Calculated properties

Task: estimate the r2SCAN+rVV10 result for a single Cu adatom at a square-microfacet (A-type) step on the Zn(0001) surface (remark: this method missed its lab check on metal adatoms; the adatom is metastable, as it's lower once it enters or rearranges the surface).
Answer: adsorption energy at the step's foot, from the free atom (negative if bound) -3.581 eV

Q: What does PBEsol give for a single Hf adatom at a square-microfacet (A-type) step on the Cu(111) surface (remark: the same calculation in r2SCAN+rVV10 missed its lab check on metal adatoms; the adatom is metastable, as it's lower once it enters or rearranges the surface)?
A: The adsorption energy at the step's foot, from the free atom (negative if bound) is -6.125 eV.